{"compound": "K2 Li1 Sb1", "space_group": "Cmcm, no. 63", "method": "PET-OMAD-S (machine-learned potential)", "energy of formation [eV per atom]": -0.48}
{"compound": "Co2 Mn1", "space_group": "P3̄m1, no. 164", "method": "MEAM (force field)", "volume [Å³ per atom]": 11.3}
{"compound": "hexagonal close-packed Ca", "method": "GGA-PBEsol", "density [g/cm³]": 1.632, "mean distance to the nearest neighbour [Å]": 3.846, "lattice constant a [Å]": 3.846, "lattice constant c [Å]": 6.367, "shortest distance from Ca to another atom [Å]": 3.846, "measured": "a = 3.98, c = 6.52 Å (β, hcp); Ca (cubic, Fm-3m): density 1.54 g/cm³"}
{"compound": "Si6 Ta2 Ti1", "space_group": "C222, no. 21", "method": "PET-OMAD-S (machine-learned potential)", "energy of formation [eV per atom]": -0.61}
{"compound": "Pb7 S6 Se1", "space_group": "C2/m, no. 12", "system": "[001] axis strained uniaxially by +2%", "method": "r²SCAN", "hole mass (harmonic mean over directions) [m_e]": 0.151, "energy relative to the unstrained cell [meV/atom]": 1.839, "uniaxial stress, positive in tension [GPa]": 1.111}
{"compound": "ScInGa2O6", "space_group": "P-3m1", "method": "MACE-MPA-0+D3(BJ) (machine-learned potential)", "elastic constant C44 [GPa]": 97.82, "Poisson's ratio (Hill average)": 0.309, "longitudinal speed of sound in a polycrystal [km/s]": 6.925, "transverse speed of sound in a polycrystal [km/s]": 3.642, "elastic Debye temperature [K]": 537.6}
{"compound": "Al1 Bi3 O6", "space_group": "Cm, no. 8", "method": "GGA-PBE", "energy of formation [eV per atom]": -1.52}
{"compound": "ScF3", "space_group": "Pnma", "method": "GGA-PBE", "remark": "doubtful", "hole mass (harmonic mean over directions) [m_e]": 3.652}
{"compound": "Ca1 Cu2 O2", "space_group": "I4₁/amd, no. 141", "system": "(001) biaxial strain, ε = -1%", "method": "GGA-PBE", "lattice constant a [Å]": 5.285, "lattice constant c [Å]": 9.569, "density [g/cm³]": 4.950, "mean distance to the nearest neighbour [Å]": 1.944, "shortest distance from Cu to its first shell of neighbours [Å]": 1.860, "longest distance from Cu to its first shell of neighbours [Å]": 1.860}
{"compound": "Ag1 In1 O3", "space_group": "R3m, no. 160", "method": "GGA-PBE", "volume [Å³ per atom]": 13.7}
{"compound": "Hf1 O8 Si1 Ti2", "space_group": "Pmmm, no. 47", "system": "pressure: 7.5 GPa", "method": "mBJ", "hole mass (harmonic mean over directions) [m_e]": 2.488}
{"compound": "Cr1 Cu1 Hf1 Se4", "space_group": "P2/m, no. 10", "system": "[001] axis strained by +2%, remaining dimensions unchanged", "method": "HSE", "largest spin moment on one atom [μB]": 3.122}